Q: What does r2SCAN+rVV10 give for the ligand transfer F* + SiF2Cl2 → Cl* + SiF3Cl, which hands Cl to a top Si atom (originally bonded to 3 O and 1 F) on α-cristobalite SiO2(101) with 4.9 F per nm² (1.63 nm² cell)?
A: The Bader charge on the reacting F atom in the transition state is -0.90 e and the Bader charge on the reacting Cl atom in the transition state is -0.72 e.

Q: What does r2SCAN+rVV10 give for the ligand transfer F* + TiCl4 → Cl* + TiFCl3, which hands Cl to a top Zr atom (originally bonded to 6 F) on ZrF4 in amorphous form (simulation cell with a 1.39 nm² cross-section parallel to the surface) (remark: one site of one small amorphous model)?
A: The Bader charge on the reacting F atom in the transition state is -0.71 e, the Bader charge on the reacting Zr atom in the transition state is 2.83 e, the Bader charge on the reacting Ti atom in the transition state is 2.11 e and the Bader charge on the reacting Cl atom in the transition state is -0.61 e.

Task: estimate the r2SCAN+rVV10 result for the etch step *RuF2 + *F → RuF3(g) (the Ru is an adatom, and takes F from the terrace) on F-covered Ru(10-10) (4.4 F atoms per nm² on the terrace) (simulation cell with a 0.92 nm² cross-section parallel to the surface) (remark: its electronic state is in doubt; r2SCAN+rVV10's magnetism here may be an artefact).
Answer: Bader charge on the reacting F atom in the transition state -0.64 e

Q: What does r2SCAN+rVV10 give for the ligand transfer F* + Ga(NMe2)3 → NMe2* + GaF(NMe2)2, which hands NMe2 to a top In atom (originally bonded to 3 O and 3 F) on fluorine-terminated bixbyite-type In2O3(111) with a F surface density of 3.4 nm⁻² (simulation cell with a 1.78 nm² cross-section parallel to the surface)?
A: The Bader charge on the reacting F atom in the transition state is -0.80 e, the Bader charge on the reacting Ga atom in the transition state is 1.82 e and the Bader charge on the reacting N atom in the transition state is -1.12 e.